Simulation summary

[HSEsol] Te2Se (R3m): calculated band gap = 0.72 eV
[HSE06] Tl5F3Br2 (C2/m), (010) surface, 4.3 Å film: calculated band gap = 4.26 eV
[PBEsol] ordered Mo₀.₅W₀.₅Pt₂ (Pmmn, orthorhombic): calculated band gap = 0.00 eV
[HSE06] Ru4Ir4Ni (I4/mmm), (100) surface, 8.0 Å film: calculated band gap = 0.00 eV